Computed values

compound	space group	case	functional	result
Mg2La2Pd	I4/mmm	+3% biaxial strain in the (001) plane	r²SCAN	lattice parameter a 3.763 Å; c 19.84 Å; density 5.117 g/cm³; mean nearest-neighbor separation 3.140 Å; minimum first-shell coordination distance d_min of Pd 3.153 Å; maximum first-shell bond length around palladium 3.153 Å
hafnium monosulfide	P63/mmc	-	r²SCAN	lattice parameter a 3.333 Å; c 7.050 Å; density 10.31 g/cm³; mean nearest-neighbor separation 2.609 Å; mean separation ⟨d⟩ between hafnium and its 6 closest neighbors 2.609 Å